Simulation summary

With Boltzmann transport at a constant relaxation time (r²SCAN's bands fitted to HSE06's, with spin-orbit coupling), we obtain for MgAgLuTe3 [P63mc, No. 186] (temperature: 600, bands: hse06, doping: 19) a Seebeck coefficient with 10¹⁹ electrons per cm³ at 600 K from the bands alone of -470 μV/K, a conductivity mass with 10¹⁹ electrons per cm³ at 600 K of 0.54 mₑ, a complexity factor with 10¹⁹ electrons per cm³ at 600 K of 6.8, a peak power factor with electrons at 600 K for 10 fs of 48.7 μW/(cm K²), a peak power factor with electrons at 600 K for 10 fs along the best axis of 72.9 μW/(cm K²) and a ratio of the best axis's peak power factor with electrons at 600 K to the worst axis's at that doping of 151.5.
Calculations on Pd2Ni2Ag6LiNaO12 [R3, No. 146] (temperature: 600, bands: hse06, doping: 19) with Boltzmann transport at a constant relaxation time (r²SCAN's bands fitted to HSE06's, with spin-orbit coupling) yield a Seebeck coefficient with 10¹⁹ electrons per cm³ at 600 K from the bands alone of -508 μV/K, a conductivity mass with 10¹⁹ electrons per cm³ at 600 K of 1.15 mₑ, a complexity factor with 10¹⁹ electrons per cm³ at 600 K of 3.4, a peak power factor with electrons at 600 K for 10 fs of 37.8 μW/(cm K²), a peak power factor with electrons at 600 K for 10 fs along the best axis of 51.4 μW/(cm K²) and a ratio of the best axis's peak power factor with electrons at 600 K to the worst axis's at that doping of 4.7.
With Boltzmann transport at a constant relaxation time (r²SCAN's bands fitted to HSE06's, with spin-orbit coupling), we obtain for GeSbSe [Pnna] (temperature: 600, bands: hse06, doping: 19) a Seebeck coefficient with 10¹⁹ electrons per cm³ at 600 K from the bands alone of -375 μV/K, a conductivity mass with 10¹⁹ electrons per cm³ at 600 K of 0.40 mₑ, a complexity factor with 10¹⁹ electrons per cm³ at 600 K of 3.5, a peak power factor with electrons at 600 K for 10 fs of 26.5 μW/(cm K²), a peak power factor with electrons at 600 K for 10 fs along the best axis of 33.4 μW/(cm K²) and a ratio of the best axis's peak power factor with electrons at 600 K to the worst axis's at that doping of 2.1.
Calculations on ordered RuGe0.4375Si0.5625 [R3, No. 146] (temperature: 600, bands: hse06, doping: 19) with Boltzmann transport at a constant relaxation time (r²SCAN's bands fitted to HSE06's, with spin-orbit coupling) yield a Seebeck coefficient with 10¹⁹ electrons per cm³ at 600 K from the bands alone of -409 μV/K, a conductivity mass with 10¹⁹ electrons per cm³ at 600 K of 2.71 mₑ, a complexity factor with 10¹⁹ electrons per cm³ at 600 K of 3.6, a peak power factor with electrons at 600 K for 10 fs of 53.6 μW/(cm K²), a peak power factor with electrons at 600 K for 10 fs along the best axis of 55.2 μW/(cm K²) and a ratio of the best axis's peak power factor with electrons at 600 K to the worst axis's at that doping of 1.0.
With Boltzmann transport at a constant relaxation time (r²SCAN's bands fitted to HSE06's, with spin-orbit coupling), we obtain for Ba3AsN [P63/mmc] (temperature: 600, bands: hse06, doping: 19) a Seebeck coefficient with 10¹⁹ electrons per cm³ at 600 K from the bands alone of -355 μV/K, a conductivity mass with 10¹⁹ electrons per cm³ at 600 K of 0.50 mₑ, a complexity factor with 10¹⁹ electrons per cm³ at 600 K of 2.0, a peak power factor with electrons at 600 K for 10 fs of 18.0 μW/(cm K²), a peak power factor with electrons at 600 K for 10 fs along the best axis of 29.1 μW/(cm K²) and a ratio of the best axis's peak power factor with electrons at 600 K to the worst axis's at that doping of 1.4.
With Boltzmann transport at a constant relaxation time (r²SCAN's bands fitted to HSE06's, with spin-orbit coupling), we obtain for Rh5TlS8 [C2/m, No. 12] (temperature: 600, bands: hse06, doping: 19) a Seebeck coefficient with 10¹⁹ electrons per cm³ at 600 K from the bands alone of -439 μV/K, a conductivity mass with 10¹⁹ electrons per cm³ at 600 K of 0.68 mₑ, a complexity factor with 10¹⁹ electrons per cm³ at 600 K of 3.4, a peak power factor with electrons at 600 K for 10 fs of 34.1 μW/(cm K²), a peak power factor with electrons at 600 K for 10 fs along the best axis of 53.1 μW/(cm K²) and a ratio of the best axis's peak power factor with electrons at 600 K to the worst axis's at that doping of 2.9.
Calculations on Ga2In5N7 [P31, No. 144] (temperature: 600, bands: hse06, doping: 19) with Boltzmann transport at a constant relaxation time (r²SCAN's bands fitted to HSE06's, with spin-orbit coupling) yield a Seebeck coefficient with 10¹⁹ electrons per cm³ at 600 K from the bands alone of -122 μV/K, a conductivity mass with 10¹⁹ electrons per cm³ at 600 K of 0.13 mₑ, a complexity factor with 10¹⁹ electrons per cm³ at 600 K of 0.8, a peak power factor with electrons at 600 K for 10 fs of 3.3 μW/(cm K²), a peak power factor with electrons at 600 K for 10 fs along the best axis of 3.3 μW/(cm K²) and a ratio of the best axis's peak power factor with electrons at 600 K to the worst axis's at that doping of 1.0.
Calculations on In4S3 [C2/m, No. 12] (temperature: 600, bands: hse06, doping: 19) with Boltzmann transport at a constant relaxation time (r²SCAN's bands fitted to HSE06's, with spin-orbit coupling) yield a Seebeck coefficient with 10¹⁹ electrons per cm³ at 600 K from the bands alone of -409 μV/K, a conductivity mass with 10¹⁹ electrons per cm³ at 600 K of 0.88 mₑ, a complexity factor with 10¹⁹ electrons per cm³ at 600 K of 1.6, a peak power factor with electrons at 600 K for 10 fs of 17.9 μW/(cm K²), a peak power factor with electrons at 600 K for 10 fs along the best axis of 37.4 μW/(cm K²) and a ratio of the best axis's peak power factor with electrons at 600 K to the worst axis's at that doping of 7.8.
Calculations on Sn2PbGeTe4 [Cm, No. 8] (temperature: 600, bands: hse06, doping: 19) with Boltzmann transport at a constant relaxation time (r²SCAN's bands fitted to HSE06's, with spin-orbit coupling) yield a Seebeck coefficient with 10¹⁹ electrons per cm³ at 600 K from the bands alone of -294 μV/K, a conductivity mass with 10¹⁹ electrons per cm³ at 600 K of 0.18 mₑ, a complexity factor with 10¹⁹ electrons per cm³ at 600 K of 4.7, a peak power factor with electrons at 600 K for 10 fs of 28.0 μW/(cm K²), a peak power factor with electrons at 600 K for 10 fs along the best axis of 30.2 μW/(cm K²) and a ratio of the best axis's peak power factor with electrons at 600 K to the worst axis's at that doping of 1.1.